Crystal & Space group & Theory & Result \\
\hline
Ca$_2$RhN$_2$ (calcium rhodium nitride) & No. 12 & r2SCAN & average Bader volume per Ca atom 12.9 Å3; average Bader volume per Rh atom 23.1 Å3; average Bader volume per N atom 14.9 Å3 \\
C$_{24}$H$_{16}$Cl$_4$I$_2$N$_4$O$_4$Ru$_2$ & No. 2 & r2SCAN+rVV10 & average Bader volume per Cl atom 31.6 Å3 \\
Ba-Mg-In compound Ba$_2$Mg$_3$In$_5$ & No. 115 & r2SCAN & average Bader volume per Ba atom 30.9 Å3; average Bader volume per Mg atom 18.5 Å3; average Bader volume per In atom 36.8 Å3 \\
V-In compound V$_2$In & No. 139 & r2SCAN & average Bader volume per V atom 13.8 Å3; average Bader volume per In atom 21.5 Å3 \\
CsAcTiS$_4$ (cesium actinium titanium sulfide) & No. 11 & r2SCAN+rVV10 & average Bader volume per Cs atom 39.2 Å3; average Bader volume per Ac atom 24.7 Å3; average Bader volume per Ti atom 9.9 Å3; average Bader volume per S atom 34.6 Å3 \\
Hf-Cu-Zn compound Hf$_2$Cu$_2$Zn & No. 127 & r2SCAN & average Bader volume per Hf atom 14.7 Å3; average Bader volume per Cu atom 17.3 Å3; average Bader volume per Zn atom 17.9 Å3 \\
Mg-Zn compound MgZn$_5$ & No. 191 & r2SCAN & average Bader volume per Mg atom 7.3 Å3; average Bader volume per Zn atom 17.6 Å3 \\
Ti-Zn-Ga compound TiZn$_3$Ga$_3$ & No. 166 & r2SCAN & average Bader volume per Ti atom 10.8 Å3; average Bader volume per Zn atom 16.8 Å3; average Bader volume per Ga atom 18.1 Å3 \\
PdZrF$_6$ (palladium zirconium fluoride) & No. 163 & r2SCAN & average Bader volume per Pd atom 14.9 Å3; average Bader volume per Zr atom 9.9 Å3; average Bader volume per F atom 15.1 Å3 \\
Mg$_2$Rh$_5$SnB$_2$ (magnesium rhodium tin boride) & No. 127 & r2SCAN & average Bader volume per Mg atom 5.5 Å3; average Bader volume per Rh atom 18.6 Å3; average Bader volume per Sn atom 15.5 Å3; average Bader volume per B atom 7.5 Å3 \\
Sm2Cr2C3 & C2/m & r2SCAN & average Bader volume per Sm atom 17.9 Å3; average Bader volume per Cr atom 10.7 Å3; average Bader volume per C atom 13.9 Å3 \\
C$_{10}$H$_6$N$_2$O$_4$S$_2$ & No. 14 & r2SCAN+rVV10 & average Bader volume per C atom 7.9 Å3; average Bader volume per H atom 6.5 Å3; average Bader volume per O atom 18.1 Å3; average Bader volume per N atom 11.1 Å3; average Bader volume per S atom 24.3 Å3 \\
Mg-Ga-Al compound MgGa$_2$Al$_3$ & No. 12 & r2SCAN & average Bader volume per Mg atom 6.5 Å3; average Bader volume per Ga atom 24.7 Å3; average Bader volume per Al atom 16.1 Å3 \\
K$_2$MnS$_3$ (potassium manganese sulfide) & No. 63 & r2SCAN+rVV10 & average Bader volume per K atom 21.3 Å3; average Bader volume per Mn atom 10.3 Å3; average Bader volume per S atom 31.7 Å3 \\
Ca3Mg2Ni7 & R-3m & r2SCAN & average Bader volume per Ca atom 13.3 Å3; average Bader volume per Mg atom 6.2 Å3; average Bader volume per Ni atom 19.4 Å3 \\
Nb2Co2AlBi & I-42d & r2SCAN & average Bader volume per Nb atom 15.9 Å3; average Bader volume per Co atom 19.1 Å3; average Bader volume per Al atom 8.3 Å3; average Bader volume per Bi atom 24.1 Å3 \\
Sc2RhAg & Fm-3m & r2SCAN & average Bader volume per Sc atom 11.0 Å3; average Bader volume per Rh atom 27.0 Å3; average Bader volume per Ag atom 23.4 Å3 \\
Sr6AsP2I3 & C2/m & r2SCAN+rVV10 & average Bader volume per Sr atom 20.8 Å3; average Bader volume per As atom 46.1 Å3; average Bader volume per P atom 43.5 Å3; average Bader volume per I atom 52.1 Å3 \\
Ba$_2$WO$_5$ (barium tungsten oxide) & No. 62 & r2SCAN & average Bader volume per Ba atom 22.7 Å3; average Bader volume per W atom 8.7 Å3; average Bader volume per O atom 13.7 Å3 \\
Ho$_3$Ru$_2$Ge$_3$ (holmium ruthenium germanide) & No. 63 & r2SCAN & average Bader volume per Ho atom 16.8 Å3; average Bader volume per Ru atom 21.6 Å3; average Bader volume per Ge atom 21.3 Å3 \\
La-Mg-Al compound La$_2$MgAl & No. 44 & r2SCAN & average Bader volume per La atom 29.8 Å3; average Bader volume per Mg atom 18.7 Å3; average Bader volume per Al atom 36.5 Å3 \\
Li$_2$HgS$_2$ (lithium mercury sulfide) & No. 12 & r2SCAN & average Bader volume per Li atom 3.7 Å3; average Bader volume per Hg atom 31.9 Å3; average Bader volume per S atom 36.4 Å3 \\
Ba3Sr3Ca8 & C2/m & r2SCAN & average Bader volume per Ba atom 50.3 Å3; average Bader volume per Sr atom 48.1 Å3; average Bader volume per Ca atom 50.6 Å3 \\
Tb$_3$WB$_7$ (terbium tungsten boride) & No. 63 & r2SCAN & average Bader volume per Tb atom 15.2 Å3; average Bader volume per W atom 13.8 Å3; average Bader volume per B atom 10.5 Å3 \\